Calculated properties

Crystal & Space group & Case & Functional & Result \\
\hline
cubic Na2WO4 & - & gap: G0W0 & the Bethe-Salpeter equation (on r2SCAN's bands) & lowest singlet exciton binding energy from the Bethe–Salpeter equation 2.991 eV; first bright exciton energy above S_1 281 meV; E(first non-dark singlet) − E(S_1) 281 meV; total oscillator strength per unit volume of the lowest-energy bright exciton 1.27 per nm³; oscillator strength f of the lowest-energy bright exciton, maximized over light polarization 1.3 per nm³; E(S_1) − E(T_1) 521.7 meV \\
Zn2SeCl2 & P-4m2 & - & r2SCAN+rVV10 & net magnetization 0.0 Bohr magnetons per atom \\
ordered PdHg0.5Zn0.5 & I4/mmm, tetragonal & - & GGA-PBEsol & volumetric mass density 12.86 g/cm^3; N(E_F) 0.23 per eV per atom \\
KLiAl2S4 & I-4, tetragonal & - & time-dependent r2SCAN & energy loss at the strongest EEL peak by time-dependent density functional theory 17.7 eV \\
(NO)(ClF2) & Cm, monoclinic & - & the Bethe-Salpeter equation for an X-ray absorption spectrum (on r2SCAN's bands) & σ_abs at the first O K-edge XAS peak (BSE) 9.054 Mb \\
ThSiTe & I4/mmm, tetragonal & - & rev-vdW-DF2 & formation energy from the elements -0.9 eV atom⁻¹ \\
NaBaAs & P-62m & - & HSE & calculated E_g^dir 1.36 eV \\
Cs3PSe4 & Pnma, orthorhombic & - & r2SCAN+rVV10 & formation energy from the elements -1.1 eV atom⁻¹ \\
Zr2Mo12P7 & P-6 & - & GGA-PBEsol & net magnetization 0.0 Bohr magnetons per atom \\
PtZnGe & Pnma & - & r²SCAN & net magnetization 0.0 Bohr magnetons per atom \\
BPS4 & I222 & - & r2SCAN, averaged at 300 K & average effective mass of holes 1.90 m₀ \\
Ba2TiSnO6 & Fm-3m, cubic & - & r²SCAN & net magnetization 0.0 Bohr magnetons per atom \\